Rb2Sr2AsSb (P4mm) was studied in PBEsol, where its elastic constant C13 equals 13.33 GPa, its elastic constant C33 equals 29.57 GPa, its elastic constant C44 equals 4.25 GPa, its Voigt-Reuss-Hill Poisson ratio ν_VRH equals 0.310, its polycrystalline longitudinal sound velocity equals 2.760 km/s and its transverse elastic wave velocity in the polycrystal equals 1.449 km/s.